According to r2SCAN+D4, BiAsO₃ in P2₁/c, No. 14 has a ρ of 6.80 g cm⁻³.

At the r2SCAN+rVV10 level, CdGa₂GeN₄ in Pmn2₁, No. 31 shows a ρ of 6.51 g cm⁻³, a signed distance to the hull of all other phases (positive above) of 19 meV/atom and an atomization energy per atom of 4.25 eV per atom.

According to r2SCAN meta-GGA, SmPd₅Ag₂ in I4/mmm, No. 139 has a ρ of 11.02 g cm⁻³, a signed distance to the hull of all other phases (positive above) of 11 meV/atom and a DOS(E_F) of 0.27 per eV per atom.

According to r2SCAN meta-GGA, Sc₈O₅N in Pmmm, No. 47 has a ρ of 4.18 g cm⁻³, a signed distance to the hull of all other phases (positive above) of 45 meV/atom and a DOS(E_F) of 0.41 per eV per atom.

At the r2SCAN meta-GGA level, Ni₂GaO₄ in Pmma, No. 51 shows a ρ of 6.04 g cm⁻³, a signed distance to the hull of all other phases (positive above) of 23 meV/atom and an atomization energy per atom of 4.83 eV per atom.

According to r2SCAN meta-GGA, Ti4MoN3 in Cmcm has a ρ of 6.10 g cm⁻³, a signed distance to the hull of all other phases (positive above) of 83 meV/atom, an atomization energy per atom of 6.32 eV per atom and a DOS(E_F) of 0.54 per eV per atom.

According to r2SCAN meta-GGA, Bi₂Ti₂O₇ in P4₁2₁2, No. 92 has a ρ of 7.34 g cm⁻³, a signed distance to the hull of all other phases (positive above) of 33 meV/atom and an atomization energy per atom of 5.47 eV per atom.

At the r2SCAN meta-GGA level, ThPaGeTe in P4/nmm shows a ρ of 10.53 g cm⁻³, a signed distance to the hull of all other phases (positive above) of 276 meV/atom, an atomization energy per atom of 5.32 eV per atom and a DOS(E_F) of 0.93 per eV per atom.

At the r2SCAN meta-GGA level, AlSbO₄ in P4̄2₁m, No. 113 shows a ρ of 5.76 g cm⁻³, a signed distance to the hull of all other phases (positive above) of 28 meV/atom and an atomization energy per atom of 5.20 eV per atom.

According to r2SCAN meta-GGA, TiTa₃N₄ in Pm3̄m, No. 221 has a ρ of 12.95 g cm⁻³, a signed distance to the hull of all other phases (positive above) of 265 meV/atom, an atomization energy per atom of 7.20 eV per atom and a DOS(E_F) of 0.42 per eV per atom.

According to r2SCAN meta-GGA, HfMo₃O₈ in P6₃mc, No. 186 has a ρ of 6.84 g cm⁻³, a signed distance to the hull of all other phases (positive above) of 115 meV/atom and an atomization energy per atom of 6.25 eV per atom.

According to revTPSS, Ge₇AsTe₆ in R3̄, No. 148 has a ρ of 6.44 g cm⁻³ and a DOS(E_F) of 0.40 per eV per atom.